crystal & system & theory & remark & common logarithm of the net per-site reaction rate in s⁻¹ at 150 °C, competition from other reactions ignored & common logarithm of the net per-site reaction rate in s⁻¹ at 250 °C, competition from other reactions ignored & common logarithm of the net per-site reaction rate in s⁻¹ at 350 °C, competition from other reactions ignored \\
\hline
methyl-terminated amorphous SiO$_{2}$ with residual OH (2.8 Si-CH$_{3}$ and 1.4 OH per nm²), a model of SiOCH & reaction [C4H12NSi]* + RuCpEt(CO)2 → [C4H12NSi]Ru(C5H5)Et(CO)* + CO (RuCpEt(CO)2 = dicarbonyl(cyclopentadienyl)(ethyl)ruthenium) at a full inhibitor layer of bis(dimethylamino)dimethylsilane (bound by SiMe2(NMe2)2 + H* → SiC4H12N* + C2H7N; 0.7 per nm²), surface cell area 1.45 nm², p = 10 Pa & transition-state theory on ωB97M-V//r²SCAN+rVV10 & not checked against measurements; from a constrained structure, not a true saddle; one patch of a glass that a learned potential made; the slab may have a lower form; with estimated vibrations & -22.2 & -18.2 & -15.6 \\